Calculated properties

DFT (r2SCAN) predicts that the Al7 Cu24 Sc1 (1 1 0) surface (space group No. 225) has a surface energy σ of 1.54 J m-2.

DFT (r2SCAN) predicts that the N4 Sc4 Zr1 (1 0 -2) surface (space group No. 12) has a surface energy σ of 1.44 J m-2.